DFT results

InGaBi2 in C2/m, No. 12 by PBEsol (remark: without LO-TO splitting) => top zone-centre optical mode 165 cm⁻¹
VW7 in P4/mmm, No. 123, neutral W vacancy (site 2 of 4), 32-atom cell by r2SCAN+SOC => density of electronic states g(E) within roughly 0.4 eV on either side of the Fermi level 0.447 states/eV per atom
In6Ga2TeSe5S2 in Cm, No. 8 by HSE06+D3(BJ) => calculated band gap 1.00 eV
Sc5Si2Te in Fmmm, No. 69, neutral Si-on-Te antisite defect, 32-atom cell, from the pure elements by PBEsol => energy of formation 0.67 eV
LuAu4(101) in I4/m, No. 87, 10.5 Å film by r²SCAN => density of electronic states g(E) within roughly 0.2 eV on either side of the Fermi level 0.345 states/eV per atom
rock-salt TaC in Fm-3m, No. 225, Zn at the Ta position, 1 in 27 by r²SCAN => lattice constant a 4.462 Å, average distance from the dopant site to its 6 nearest neighbors 2.254 Å, change in cell volume per atom -0.039 %
PtAu2Zn in P4mm by HSE06 => formation energy from the elements -0.28 eV atom⁻¹
MgCd2Hg2Te5 in Cm, No. 8, Sb at the Cd position (site 2 of 2), 1 in 6 by LDA (remark: doubtful) => total magnetic moment per cell 0.204 Bohr magnetons, max. atomic spin moment m_s 0.045 Bohr magnetons
Zn2SiO4 in R-3, No. 148, Ga at the Zn position (site 2 of 2), 1 in 12 by PBEsol (remark: doubtful) => substitution energy E_sub 0.83 eV
FeCo3Si4 in R3, No. 146, neutral Fe vacancy, 32-atom cell by r2SCAN+rVV10 (remark: doubtful) => total magnetic moment per cell 3.519 Bohr magnetons
InCrO3 in R-3, No. 148 by r2SCAN+rVV10 => net magnetic moment μ 0.60 μ_B/atom
Y2V2O7 in C2/m by HISS => net magnetic moment μ 0.18 μ_B/atom
La2Au3 in I4/mmm, Pt substituting for Au (next to 6 Au and 8 La), 1 in 15 by r2SCAN+SOC => density of electronic states g(E) within roughly 0.4 eV on either side of the Fermi level 0.566 states/eV per atom
Td-WTe2 by HSE06+D3(BJ) => volume per atom 23.8 Å³/atom
AgZnPO4 in I-4, No. 82 by PBEsol (remark: doubtful) => hole eff. mass (directional harmonic avg.) 3.969 m_e
MgHf2Ni2 in P4/mbm, No. 127 by PBEsol => lowest zone-centre optic mode frequency (negative when imaginary) 55.92 cm⁻¹